First-principles data

Formula; Space group; System; Theory; Remark; Result
amorphous InGaZnO4 of low density (5.53 g/cm³); -; 24 Ga atoms, defect-free, quenched sample 4; r2SCAN meta-GGA; "such values missed their lab check; a learned potential made the glass"; "average magnitude of the ⁷¹Ga quadrupole coupling constant C_Q over all Ga atoms 14.5 MHz; ⁷¹Ga QCC C_Q (mean magnitude over the 22 atoms with oxygen coordination number 4) 15.2 MHz"
(100) silicon substrate, originally bare with buckled dimers in a p(2×2) pattern, that has taken up 6.8 × 10¹⁴ F atoms cm⁻²; -; recoil ejection of SiF from the surface, kick along the outward normal to the group SiF as a whole, which has 3 Si-Si bonds to the surface and whose Si lies 1.51 Å below the highest atom, 1.18 nm² cell at 0 K, one trajectory after a recoil of 8.498 eV; r2SCAN molecular dynamics; -; "instantaneous restoring force experienced by the SiF moiety at time 9 fs 3.49 eV/Å; instantaneous restoring force experienced by the SiF moiety at time 18.84 fs 4.63 eV/Å; instantaneous restoring force experienced by the SiF moiety at time 30.67 fs 2.26 eV/Å; instantaneous restoring force experienced by the SiF moiety at time 45.37 fs 1.17 eV/Å; instantaneous restoring force experienced by the SiF moiety at time 61.06 fs 1.08 eV/Å; instantaneous restoring force experienced by the SiF moiety at time 80.8 fs 0.95 eV/Å"
Zn(acac)2 adsorbed on hydroxylated α-Al2O3(0001), with 15.3 bridging OH per nm²; -; coverage 0.73 per nm², intact; r2SCAN+rVV10; -; "adsorbate net charge from Bader analysis -0.03 e; vacuum level shift upon adsorption 0.30 eV"
a-InGaZnO (In:Ga:Zn = 3:2:1); -; In atom (bonded to 6 O at 2.12 to 2.56 Å), defect-free, quenched sample 1; r2SCAN with semicore states; "such values missed their lab check, which had only other elements; a learned potential made the glass; the sign means little, as η is near 1"; quadrupole coupling constant C_Q of ¹¹⁵In 165 MHz
substitutional Co at the Al site of the Σ5 (310)[001] symmetric tilt grain boundary in CsCl-type RuAl; -; substituting for Al 3.2 Å from the boundary plane, one solute atom per 0.84 nm²; r2SCAN meta-GGA; not checked against measurements; bulk-to-segregation-site energy difference for the solute, substitutional in bulk RuAl as reference (negative = exothermic segregation) 0.13 eV
amorphous SiO2 with 1.4 free OH per nm²; -; "etch step (*O)2SiF2 + HCl(g) → (*O)SiClF2 + *OH (HCl breaking the Si-O back bond; once the site has reacted with 1 HF), at the Si that starts bonded to F at 1.58, F at 1.58, O at 1.59 and O at 1.60 Å, whose 1.60 Å bond breaks, 1.45 nm² cell"; r2SCAN+rVV10; "one patch of a glass that a learned potential made; one site of one small amorphous model; the surface is metastable, as it has a lower form"; "energy of the highest occupied state of the initial slab, referenced to vacuum -8.13 eV; slab LUMO energy vs. vacuum before the reaction step -2.26 eV; change in outward dipole moment per cell from the initial surface to the transition state 0.04 e Å"
monoclinic HfO2; P21/c; F on O's site, on the O site with 3 Hf neighbours at a mean 2.08 Å, net spin 1 μB at charge 0 and 0 μB at charge -1; DD-r2SCAN; "a lower electronic state was found; the host also self-traps holes; such values missed their lab check"; emission linewidth at 0 K for hole capture by the -1 charge state 0.49 eV
2×1-reconstructed Si(001), otherwise H-terminated; -; "reaction C2H2(g) → C2H2* (addition to dangling bonds; one C atom bonds to each site) at the two atoms of one dimer (bare Ge and bare Ge), 2.36 nm² cell"; transition-state theory on ωB97M-V//r2SCAN+rVV10 with a CCSD(T) cluster correction; r2SCAN+rVV10 missed its lab check on barriers; "log10 of the rate constant in s⁻¹ from the adsorbed state at 800 °C 10.1; log10 of the rate constant in s⁻¹ from the adsorbed state at 1000 °C 10.4"
reactant complex of the gas-phase reaction HfCp2Cl2 + cyclo[OSiH2OSiH2] → Hf(OSiH2OSiH2Cl)Cp2Cl; -; "singlet; second reactant: a molecular model of a siloxane ring of two Si; surface modeled: silica"; ωB97X-D3(BJ); -; "ΔS(298 K, 1 bar) relative to separated reactants -174.3 J/(mol K); bond length d_Cl–Si of the additional bond between the two reacting species 2.75 Å; Mayer bond order for the additional inter-reactant Cl-Si bond 0.26; net Hirshfeld charge on the first reactant moiety 0.10 e"
a free-standing (010) film of 6 cation layers cut from antipolar orthorhombic (Pbca) ZrO2; -; indexed on a 10.1 × 5.3 × 5.1 Å cell, with 2 H2O taken up on each face per 51 Å² cell; r2SCAN+rVV10; this method missed its lab check; "specific surface energy (mean of both faces, relative to the crystal and free H2O at 0 K) 0.54 J m-2; mean H2O uptake energy per molecule, relative to the adsorbate-free film (negative if downhill) -2.286 eV"
aqueous Ga(OH)2(H2O)-AsH2 + OH⁻ reaction (Ga–As cleavage, GaAs cluster model); -; 2 further explicit waters, etchant at 1 mol/L, hydrolysis; PBE0-D3(BJ)/SMD//B3LYP-D4; "this method missed its lab check; includes the metal's uptake of water; the metal may hold too few waters"; "Gibbs free energy of the reactant complex relative to the separated reactants at 25 °C -58.9 kJ/mol; Gibbs free energy of the first transition state (Ga-O bond formation and Ga-As bond cleavage) relative to the separated reactants at 25 °C 32.0 kJ/mol; Gibbs energy of the intermediate relative to the separated reactants (with the bond broken and no new group other than water on the metal, 25 °C) 13.4 kJ/mol; TS2 free energy referenced to the free reactants (H-transfer step, T = 25 °C) 12.5 kJ/mol; relative Gibbs energy of the post-reaction complex (25 °C, separated reactants as zero) -44.1 kJ/mol"
the gas-phase dissociation RuCl3Br⁺ → RuCl2Br + Cl⁺; -; -; ωB97M-V//ωB97X-D3(BJ); not checked against measurements; reaction energy for dissociation at 0 K 5.71 eV
gas-phase dissociation Ti(MeCp)Cl3 → TiCl3 + MeCp; -; -; r2SCAN-D4//ωB97X-D3(BJ); not checked against measurements; bond dissociation energy (BDE) at 0 K 3.20 eV
N diffusing outward at the Ru(10-10) surface; -; 1.4 N atoms/nm², from its most stable site 2.15 to 4.3 Å deep to that up to 2.15 Å deep; RPBE + harmonic transition-state theory on rescaled rev-vdW-DF2 geometries and vibrations; -; "common logarithm of the first-order rate constant (s⁻¹) at 200 °C 0.3; common logarithm of the first-order rate constant (s⁻¹) at 300 °C 2.5; common logarithm of the first-order rate constant (s⁻¹) at 400 °C 4.1"
single Ni atom adsorbed on free-standing pentagonal PdSe2 monolayer; -; -; rev-vdW-DF2; "depends on the cell's size; its spin or shape changed in this method; not checked against measurements"; formation enthalpy of the neutral defect with respect to fcc Ni 1.35 eV
CHC adsorbed on θ-CuAl2(001) with Al termination; -; -; rev-vdW-DF2; the surface itself rearranges; "q_ads (Bader) -2.52 e; work function shift on adsorption at 1 adsorbate per 1.46 nm² 0.05 eV; maximum harmonic vibrational wavenumber of the adsorbate 2888 1/cm"
MoCp(CO)2(NO) adsorbed on Mo(110); -; -; RPBE//rev-vdW-DF2; "the same calculation in rev-vdW-DF2 missed its lab check on binding energies; some starts fell apart, so it may be short-lived"; "harmonic ΔG_ads at 200 °C, 10 Pa -1.92 eV; harmonic ΔG_ads at 300 °C, 10 Pa -1.57 eV; harmonic ΔG_ads at 400 °C, 10 Pa -1.23 eV"
F in place of one Ti atom 2.2 Å below the Ti(0001) surface; -; F relaxes off the site; BEEF-vdW on rescaled rev-vdW-DF2 geometries; "the same calculation in rev-vdW-DF2 missed its lab check on pure metals; magnetic, but relaxed without spin; metastable, as a structure with a displaced host atom lies over 1 eV lower"; "F-for-Ti substitutional energy with μ(F) = E(HF, gas) − ½E(H2, gas) and μ(Ti) = E(solid Ti) per atom 0.87 eV; E_seg (vs. equivalent site 4.5 Å deep, negative when this site is preferred) 0.30 eV"
gas-phase dissociation InMe(NEtMe) → InMe + NEtMe; -; -; r2SCAN-D4//ωB97X-D3(BJ); not checked against measurements; bond dissociation energy (BDE) at 0 K 1.07 eV
short-circuited capacitor of tetragonal P4mm BaTiO3(001) with TiC(001) electrodes; -; 17 cation planes thick, ending in TiO2, rock-salt TiC strained to fit the film, abrupt single-domain model; TASK on r2SCAN+rVV10 geometries; "not checked against measurements; the electrode is strained by up to 8.2%; carriers spilled into the film in r2SCAN+rVV10, so barriers and fields reflect a pinned band edge, not the interface"; electric field across the film thickness (negative when opposing the polarisation) -2.8 MV/cm
single boron atom substituted into the copper lattice 1.8 Å beneath the (100) face; -; -; r2SCAN+rVV10 on rescaled rev-vdW-DF2 geometries; the same calculation in rev-vdW-DF2 missed its lab check on pure metals; "substitution energy of B for Cu (B referenced to gas-phase BH3 minus 3/2 H2, Cu to solid Cu) 0.55 eV; E_seg (vs. equivalent site 5.4 Å deep, negative when this site is preferred) -0.23 eV"
the W2N (fcc metal with ordered N in half of its octahedral holes)(001) / fcc Cu(111) junction; -; listed from the bottom up, matched at 3:10 surface cells, strained by up to 1.1%, each crystal's close-packed rows turned from the last one's by 14°; GGA-PBEsol; "the same calculation in r2SCAN missed its lab check; an idealized interface"; work of adhesion (W_adh) between the lower W2N slab and the upper copper slab 3.00 J m-2
CH2NC(CH3)NC adsorbed on Co/Si-terminated CoSi(100); -; -; rev-vdW-DF2; -; "q_ads (Bader) -0.88 e; work function shift on adsorption at 1 adsorbate per 1.17 nm² -0.73 eV; maximum harmonic vibrational wavenumber of the adsorbate 3059 1/cm"
the gas-phase dissociative electron attachment e⁻ + Co(allyl) → Co + allyl⁻; -; -; B2GP-PLYP-D3(BJ)//ωB97X-D3(BJ); not checked against measurements; thermodynamic threshold energy at 0 K 1.37 eV
4H-carborundum; P63mc; As substitutional on Si next to an O substitutional on C, in its lowest form at each charge; r2SCAN meta-GGA; not checked against measurements; "lowest principal value of the elastic dipole tensor for q = +1, E_F = E_VBM (positive = expansive) -3.6 eV; intermediate principal value of the elastic dipole tensor (positive = expansive) for charge state +1, Fermi level at the VBM 1.5 eV; largest principal elastic dipole component, q = +1, Fermi level referenced to and set at the VBM (positive sign for lattice dilation) 20.2 eV"
surface reaction AlCl(ads) → Al(ads) + Cl(ads) on Rh(111); -; -; RPBE//rev-vdW-DF2; this method puts whole depositions too far uphill; reaction energy at infinite separation of the adsorbed species 1.03 eV
H2O2 oxidation of the Ge–Ge linkage of GeH(GeH3)(OH)-GeH3 (a molecular model of germanium) in water; -; 3 further explicit waters, etchant at 1 mol/L, multistep oxidation; ωB97M-V/C-PCM//B3LYP-D4; this method missed its lab check; "Gibbs free energy of the reactant complex relative to the separated reactants at 25 °C 23.3 kJ/mol; Gibbs free energy of the first transition state (Ge-O bond formation and 2 H transfers) relative to the separated reactants at 25 °C 111.3 kJ/mol; free energy of the adduct intermediate relative to the isolated reactants at 25 °C 105.4 kJ/mol; ΔG(isolated reactants → TS2) at 25 °C (Ge-O forms while Ge-Ge and O-O break in TS2) 153.0 kJ/mol; relative Gibbs energy of the post-reaction complex (25 °C, separated reactants as zero) -353.2 kJ/mol"
one Mg atom filling a single W vacancy 5.1 Å beneath the Si-terminated (112) facet of tetragonal-phase WSi2; -; -; r2SCAN+rVV10 on rescaled rev-vdW-DF2 geometries; the same calculation in rev-vdW-DF2 missed its lab check on pure metals; E_sub (Mg replacing W, solid Mg and W as references) 2.50 eV
β-Si3N4(0001) with 6.0 NH2 and 6.0 NH per nm²; -; "Si atom (in C3H9Si; bonded to 3 C, and to N of the surface) of the adsorbed product of the step N-H* + SiMe3Cl → N-SiMe3* + HCl, coverage 0.67 per nm²"; r2SCAN ΔSCF on r2SCAN+rVV10 geometries; "its lab check passed, but had no case like this; the product may have lower forms"; "Si 2p3/2 BE (vs. E_vac of the adsorbate-free surface, one-point calibration to experiment) 104.60 eV; Si 2p3/2 core-level shift with respect to the substrate line -0.07 eV; initial-state Si 2p3/2 chemical shift referenced to the substrate signal -0.49 eV; final-state contribution to the Si 2p3/2 core-level shift relative to the substrate peak 0.42 eV"
bare Ir(111) surface; -; O atom (bonded to Mo, and to Ir of the surface) of intact adsorbed MoOCl4, coverage 0.98 per nm²; r2SCAN+rVV10; "partly dissociated, with a bond stretched by over 18%; at best metastable, as a reacted form is lower"; "r(O-Mo) 1.76 Å; interatomic distance of the O-Ir bond (adsorbate to substrate) 2.05 Å; height above the topmost non-hydrogen atom of the adsorbate-free surface 2.1 Å"
B2 ScZn; Pm-3m; -; optB88-vdW//rev-vdW-DF2; not checked against measurements; formation enthalpy at 298 K including harmonic vibrational contributions -0.414 eV atom⁻¹
(11-20)-plane 180° domain wall of wz-Al0.500Ga0.500N; -; the armchair inversion boundary, one random arrangement of 240 sites; LDA on r2SCAN+rVV10 geometries; not checked against measurements; "domain wall formation energy (DWE) 357 mJ/m²; mean DW migration barrier, planar wall, per step 321 mJ/m²"